DFT results

Hf4TaN4 in I4/m
functional: SCAN+rVV10
remark: doubtful: it includes the strain energy of another functional's geometry
formation enthalpy: -1.73 eV/atom

ZrTi2Pt2NiGe3 in Cm
functional: HSE06
formation enthalpy: -0.97 eV/atom

K2PbGe2Se4 in C2/m
functional: GGA-PBEsol
formation enthalpy: -0.64 eV/atom

KHgSe in C2/m
functional: GGA-PBEsol
formation enthalpy: -0.69 eV/atom

HfTi3Co2Au2 in Cm
functional: r²SCAN
formation enthalpy: -0.34 eV/atom

Ca6AuAg in I4/mmm
functional: r2SCAN+D3(BJ)-ATM
formation enthalpy: -0.28 eV/atom

InAl4As2Sb3 in Cm
functional: r²SCAN
formation enthalpy: -0.36 eV/atom

CdHg2Se2Te in Cmc21
functional: MACE-MPA-0 (machine-learned potential)
formation enthalpy: -0.32 eV/atom

Sn2Si4CGe5 in R3
functional: GGA-PBEsol
formation enthalpy: 0.22 eV/atom

VW3B8 in P6/mmm
functional: HSE06
remark: doubtful: it includes the strain energy of another functional's geometry
formation enthalpy: -0.22 eV/atom

antifluorite magnesium germanide in Fm-3m
functional: PET-MAD-S 1.6+D3(BJ) (machine-learned potential)
formation enthalpy: -0.36 eV/atom
lab value: formation enthalpy = -115.2 kJ/mol (cubic, 298 K)

Hf2ZrS4Se2 in Cm, nanosheet, 1 layer
functional: r2SCAN+D3(BJ)
formation enthalpy: -1.70 eV/atom